Calculated properties

When Ba5TaNb3O15 [P3m1] is calculated with GGA-PBEsol, the Ba$_{5}$Ta$_{4}$O$_{15}$–Ba$_{5}$Nb$_{4}$O$_{15}$ mixing energy (P$\bar{3}$m1 endmembers as reference) is -3.884 meV atom⁻¹.